First-principles data

formula; symmetry; method; result
Na₅NbO₅ (sodium niobium oxide); C2/c; r2SCAN meta-GGA; ε_∞ (r2SCAN) 2.85
ScCrC₂ (scandium chromium carbide); P6₃/mmc; DFT (PBE); magnetization M 0.0 Bohr magnetons per atom
HoScB₄ (holmium scandium boride); P6/mmm; r2SCAN meta-GGA; electrical resistivity due to phonon scattering at room temperature in the direction of highest conductivity, calculated with r²SCAN 11.44 μΩ-cm
NaPaN₂ (sodium protactinium nitride); I4₁/amd; r2SCAN meta-GGA; "density 7.88 g cm⁻³; cohesive energy per atom 5.68 eV/atom"